Calculations on Mo((CH3)3CN)(N(CH3)2) adsorbed on Mo(321) with rev-vdW-DF2 (remark: a ligand is bound by another atom than usual) yield a shortest bond from adsorbate Mo to surface Mo of 2.50 Å, a shortest bond from adsorbate N to surface Mo of 2.07 Å, a longest C-C bond length within the adsorbate of 1.54 Å, a Mo-C bond length within the adsorbate of 2.66 Å, a longest C-N bond length within the adsorbate of 1.48 Å and a Mo-N bond length within the adsorbate of 2.23 Å.